Calculated properties

At the r2SCAN level, a pair of hydrogen and oxygen interstitials in Cu (Fm-3m, cubic) (108-atom host supercell) (remark: not checked against measurements) shows a maximum binding energy among the configurations examined (attraction positive) of 0.043 eV.